| Formula | Theory | Remark | Result |
|---|---|---|---|
| dissociation of adsorbed HI into adsorbed H and I on Si-terminated Mo₃Si(110) | rev-vdW-DF2 | - | I–H distance in the transition state, breaking bond 1.72 angstrom; modulus of the imaginary harmonic frequency of the transition structure on a rigid slab 461 cm-1; net atomic Bader charges summed over the adsorbate in the transition state -0.03 e; ΔZPE‡ (forward) -0.05 eV |
| the reaction HI* + Br* → HBr* + I* on Mo(110) | rev-vdW-DF2 | - | I–H distance in the transition state, breaking bond 1.95 angstrom; H···Br distance in the TS geometry (bond making) 1.79 angstrom; modulus of the imaginary harmonic frequency of the transition structure on a rigid slab 140 cm-1; net atomic Bader charges summed over the adsorbate in the transition state -0.56 e; ΔZPE‡ (forward) -0.06 eV |
| the reaction HI* + Cl* → HCl* + I* on Rh(111) | rev-vdW-DF2 | - | I–H distance in the transition state, breaking bond 1.83 angstrom; H···Cl distance in the TS geometry (bond making) 1.76 angstrom; modulus of the imaginary harmonic frequency of the transition structure on a rigid slab 297 cm-1; net atomic Bader charges summed over the adsorbate in the transition state -0.19 e; ΔZPE‡ (forward) -0.06 eV |
| elementary step *HI + *O → *OH + *I on the Ni-terminated (100) surface of δ-phase Ni₂Si (b < a < c setting) | rev-vdW-DF2 | - | I–H distance in the transition state, breaking bond 1.64 angstrom; H···O distance in the TS geometry (bond making) 4.79 angstrom; modulus of the imaginary harmonic frequency of the transition structure on a rigid slab 82 cm-1; net atomic Bader charges summed over the adsorbate in the transition state -1.16 e; ΔZPE‡ (forward) 0.00 eV |
| the reaction HI* → H* + I* on Si-terminated MnP-type RhSi(011) (axes b < a < c) | rev-vdW-DF2 | the saddle is mainly another motion than the bond's breaking | I–H distance in the transition state, breaking bond 1.63 angstrom; modulus of the imaginary harmonic frequency of the transition structure on a rigid slab 64 cm-1; net atomic Bader charges summed over the adsorbate in the transition state 0.09 e; ΔZPE‡ (forward) -0.01 eV |
| reaction HI* + Cl* → HCl* + I* on Ru(0001) | rev-vdW-DF2 | - | I–H distance in the transition state, breaking bond 1.88 angstrom; H···Cl distance in the TS geometry (bond making) 1.69 angstrom; modulus of the imaginary harmonic frequency of the transition structure on a rigid slab 366 cm-1; net atomic Bader charges summed over the adsorbate in the transition state -0.31 e; ΔZPE‡ (forward) -0.06 eV |
| reaction HI* + O* → OH* + I* on Al-terminated θ-CuAl2(001) | rev-vdW-DF2 | - | I–H distance in the transition state, breaking bond 1.72 angstrom; H···O distance in the TS geometry (bond making) 1.56 angstrom; modulus of the imaginary harmonic frequency of the transition structure on a rigid slab 66 cm-1; net atomic Bader charges summed over the adsorbate in the transition state -1.76 e; ΔZPE‡ (forward) -0.01 eV |
| the reaction HI* → H* + I* on Ru/Si-terminated CsCl-type RuSi(110) | rev-vdW-DF2 | the saddle is mainly another motion than the bond's breaking | I–H distance in the transition state, breaking bond 1.67 angstrom; modulus of the imaginary harmonic frequency of the transition structure on a rigid slab 57 cm-1; net atomic Bader charges summed over the adsorbate in the transition state 0.11 e; ΔZPE‡ (forward) -0.02 eV |
| HI* → H* + I* on the Si-terminated IrSi(011) surface (b < a < c setting) | rev-vdW-DF2 | the saddle is mainly another motion than the bond's breaking | I–H distance in the transition state, breaking bond 1.64 angstrom; modulus of the imaginary harmonic frequency of the transition structure on a rigid slab 163 cm-1; net atomic Bader charges summed over the adsorbate in the transition state 0.11 e; ΔZPE‡ (forward) -0.01 eV |